First-principles data

a-ZrO2/crystalline NiPt interface; r2SCAN (remark: a learned potential made the glass; this method failed its lab check); effective work function 4.643 eV
a-HfO2/crystalline Ta3WC4 interface, with 4.5 O/nm² at the interface; r2SCAN (remark: a learned potential made the glass; this method failed its lab check); effective work function 5.487 eV
a-ZrO2/crystalline Ta3HfN4 interface; r2SCAN (remark: a learned potential made the glass; this method failed its lab check); effective work function 4.173 eV
a-Al2O3/largely disordered Au3Zr interface, with 2 O/nm² at the interface; r2SCAN (remark: a learned potential made the glass; this method failed its lab check); effective work function 4.018 eV
a-HfSiO4/Mg3Ti interface; r2SCAN (remark: a learned potential made the glass; this method failed a lab check: effective work function on HfO₂); effective work function 3.736 eV
a-HfO2/crystalline Hf3Ti interface, with 7 O/nm² at the interface; r2SCAN (remark: a learned potential made the glass; this method failed its lab check); effective work function 3.557 eV
crystalline Mo3Tc on amorphous ZrO2 with 7 O/nm² between them; r2SCAN (remark: a learned potential made the glass; this method failed its lab check); effective work function 4.377 eV
a-HfSiO4/largely disordered Ir3Tl interface; r2SCAN (remark: a learned potential made the glass; this method failed its lab check); effective work function 4.746 eV
a-SiO2/Cd3Sn interface; r2SCAN (remark: a learned potential made the glass); effective work function 4.094 eV; work function of the parted electrode 4.074 eV; unrelaxed work of separation 0.175 J/m²
a-ZrO2/PtRh interface; r2SCAN (remark: a learned potential made the glass; this method failed a lab check: effective work function on HfO₂); effective work function 4.947 eV
a-ZrO2/crystalline Ta3ZrN4 interface, with 2 O/nm² at the interface; r2SCAN (remark: a learned potential made the glass; this method failed its lab check); effective work function 4.814 eV
a-ZrO2/crystalline AlTa interface, with 2 O/nm² at the interface; r2SCAN (remark: a learned potential made the glass; this method failed its lab check); effective work function 3.816 eV
crystalline Ag3W on amorphous Al2O3 with 2 O/nm² between them; r2SCAN (remark: a learned potential made the glass; this method failed its lab check); effective work function 4.677 eV
a-SiO2/CdCo interface; r2SCAN (remark: a learned potential made the glass); effective work function 3.834 eV; work function of the parted electrode 3.950 eV; unrelaxed work of separation 0.101 J/m²
a-ZrO2/BiMn interface; r2SCAN (remark: a learned potential made the glass; this method failed a lab check: effective work function on HfO₂); effective work function 4.279 eV
a-HfO2/crystalline Pd3Mo interface; r2SCAN (remark: a learned potential made the glass; this method failed its lab check); effective work function 4.575 eV
a-HfO2/La3Hf interface; r2SCAN (remark: a learned potential made the glass; this method failed a lab check: effective work function on HfO₂); effective work function 3.326 eV
a-HfO2/crystalline Zr3AlC4 interface; r2SCAN (remark: a learned potential made the glass; this method failed its lab check); effective work function 3.481 eV
a-HfO2/BaSi interface; r2SCAN (remark: a learned potential made the glass; this method failed a lab check: effective work function on HfO₂); effective work function 3.334 eV
a-ZrO2/Ti3Sb interface; r2SCAN (remark: a learned potential made the glass; this method failed a lab check: effective work function on HfO₂); effective work function 3.758 eV
a-HfO2/crystalline Ti3HfN4 interface, with 2 O/nm² at the interface; r2SCAN (remark: a learned potential made the glass; this method failed its lab check); effective work function 4.168 eV
a-HfO2/Mo interface; r2SCAN (remark: a learned potential made the glass; this method failed a lab check: effective work function on HfO₂); effective work function 3.986 eV
a-ZrO2/Cd3W interface; r2SCAN (remark: a learned potential made the glass; this method failed a lab check: effective work function on HfO₂); effective work function 3.877 eV
a-ZrO2/crystalline TaVC2 interface, with 4.5 O/nm² at the interface; r2SCAN (remark: a learned potential made the glass; this method failed its lab check); effective work function 4.007 eV
a-HfO2/crystalline NbYC2 interface; r2SCAN (remark: a learned potential made the glass; this method failed its lab check); effective work function 3.518 eV
a-Al2O3/crystalline Pd3Ru interface, with 4.5 O/nm² at the interface; r2SCAN (remark: a learned potential made the glass; this method failed its lab check); effective work function 6.255 eV
a-SiO2/Co3Sc interface; r2SCAN (remark: a learned potential made the glass); effective work function 3.581 eV; work function of the parted electrode 3.092 eV
Nb3Ti on amorphous ZrO2; r2SCAN (remark: a learned potential made the glass; this method failed a lab check: effective work function on HfO₂); effective work function 3.735 eV
Co3Ru on amorphous HfO2; r2SCAN (remark: a learned potential made the glass; this method failed a lab check: effective work function on HfO₂); effective work function 4.300 eV
a-ZrO2/crystalline ZrC interface, with 2 O/nm² at the interface; r2SCAN (remark: a learned potential made the glass; this method failed its lab check); effective work function 3.664 eV
a-Al2O3/crystalline OsV interface, with 7 O/nm² at the interface; r2SCAN (remark: a learned potential made the glass; this method failed its lab check); effective work function 4.882 eV
a-Al2O3/crystalline HfAlN2 interface, with 2 O/nm² at the interface; r2SCAN (remark: a learned potential made the glass; this method failed its lab check); effective work function 2.906 eV